Computed values

Formula; Method; Remark; Result
self-trapped holes (a peroxide at charge +2) in amorphous In-Ga-Zn oxide (In:Ga:Zn = 5:1:3); HSE06 (relaxed in HSE06); "a learned potential made the glass; not checked against measurements, and a related check on crystals missed"; "standard deviation over sites at the top of the valence band of the transition level (+2/+1) 0.18 eV; standard deviation over sites at the top of the valence band of the transition level above valence band (+2/+1) 0.24 eV"
self-trapped holes (a peroxide at charge +2) in amorphous Ga-Zn oxide (Ga:Zn = 1:5); HISS; "a learned potential made the glass; not checked against measurements, and a related check on crystals missed"; "standard deviation over sites at the top of the valence band of the transition level (+2/0) 0.24 eV; standard deviation over sites at the top of the valence band of the transition level above valence band (+2/0) 0.26 eV"